First-principles data

With r²SCAN-L, we obtain for Sr5Al6 (P-6m2) a DOS within ~0.4 eV of E_F of 0.601 states/eV per atom.
Calculations on F substituting for O (4-fold site) in Ba2Sc2O5 (Cm) (1 in 20) with HSE06 hybrid DFT (remark: doubtful: the cell, or its vacuum, may be too small for this result) yield an average nearest-neighbor distance at the 2-coordinate dopant site of 2.160 angstrom.
With DFT (PBEsol), we obtain for sulfur on the carbon site in VMoC (Pca21) (1 of 8 replaced) a ΔE_sub of 1.07 eV.
Calculations on Sr2Ir3PtGa4 (P-4m2) with DFT-LDA yield a DOS within ~0.4 eV of E_F of 0.377 states/eV per atom.
Calculations on neutral carbon in an interstitial position in Hf3Zr3TiN8 (R-3m) (cell size N_atoms = 60) with r²SCAN+SOC yield a DOS within ~0.4 eV of E_F of 0.197 states/eV per atom.
Calculations on a (100)-oriented KAuO2 surface (Cmcm) (film thickness 10.8 Å) with DFT (PBEsol) yield a surface energy of 0.21 J m-2.
Calculations on a neutral barium vacancy in Ba2GaBi5 (I4mm) (relative to the pure elements, supercell of 32 atoms) with r2SCAN meta-GGA (remark: doubtful: it includes the strain energy of another functional's geometry) yield an energy of formation of 2.53 eV.
Calculations on a (100)-oriented InGa4Sb5 surface (I-4) (film thickness 4.9 Å) with HSE06 hybrid DFT yield a calculated lowest direct band-gap energy E_dir of 0.648 eV.
With HSEsol, we obtain for a (111)-oriented Zr2Ir6B surface (Fm-3m) (film thickness 4.6 Å) (remark: doubtful: it includes the strain energy of another functional's geometry) a surface energy of 2.81 J m-2.
Calculations on Au3Cu4InSn8 (P3m1) with BEEF-vdW yield a DOS within ~0.4 eV of E_F of 0.405 states/eV per atom.
Calculations on Ba8Sr3CaN4Bi4 (I4/mmm) with r2SCAN meta-GGA yield a mixing enthalpy with respect to P4/mmm Ba2SrNBi and P4/mmm Ba2CaNBi of 0.217 meV per atom.
With DFT-LDA, we obtain for tin on the phosphorus site (next to 4 In) in In7AlP2Sb6 (Pm) (1 of 4 replaced) (remark: doubtful: it includes the strain energy of another functional's geometry) a ΔE_sub of 0.51 eV.